compound & symmetry & case & functional & energy relative to the unstrained cell [meV/atom] & uniaxial stress, positive in tension [GPa] \\
\hline
Ge7Si3 & R3m & +4.5% uniaxial strain along [0001], other dimensions held & PET-OMat-S (machine-learned potential) & 19.21 & 5.759 \\